Calculated properties

With transition-state theory on ωB97M-V//r2SCAN+rVV10, we obtain for the reaction O-H* + Ru(EtCp)(dmpd) → O-Ru(EtCp)* + Hdmpd (Ru(EtCp)(dmpd) = (2,4-dimethylpentadienyl)(ethylcyclopentadienyl)ruthenium) on a-HfO2 (6.7 OH/nm²) (1.19 nm² cell, gas at 10 Pa) (remark: r2SCAN+rVV10 missed its lab check on sticking probabilities; one patch of a glass that a learned potential made) a lg(r_net / s⁻¹) per site, competing pathways excluded, T = 150 °C of -6.0, a lg(r_net / s⁻¹) per site, competing pathways excluded, T = 250 °C of -3.0, a lg(r_net / s⁻¹) per site, competing pathways excluded, T = 350 °C of -2.6 and a lg(r_net / s⁻¹) per site, competing pathways excluded, T = 450 °C of -2.6. Calculations on the reaction O-H* + Ru(tmm)(CO)3 → O-Ru(CO)3(tmm·H)* (Ru(tmm)(CO)3 = tricarbonyl(trimethylenemethane)ruthenium) at a full inhibitor layer of acetylacetone (enol) (bound by Hacac + OH* → C5H7O2* + H2O; 3.6 per nm²), less one molecule per cell, on a-Al2O3 (7.2 OH/nm²) (1.11 nm² cell, gas at 10 Pa) with transition-state theory on r2SCAN+rVV10 (remark: not checked against measurements; an unconfirmed saddle; one patch of a glass that a learned potential made; the product can fall back, so it assumes a further step that takes 1 s; the slab has a lower form; with estimated vibrations) yield a lg(r_net / s⁻¹) per site, competing pathways excluded, T = 150 °C of -19.0, a lg(r_net / s⁻¹) per site, competing pathways excluded, T = 250 °C of -18.1 and a lg(r_net / s⁻¹) per site, competing pathways excluded, T = 350 °C of -17.5.